According to r²SCAN, trigonal Al2IrO6 (P-31m, no. 162) has a largest atom-resolved magnetic moment of 0.87 μ_B, a magnetization of 0.00 T and an unsigned degree of spin polarisation at E_F of 0.0 %.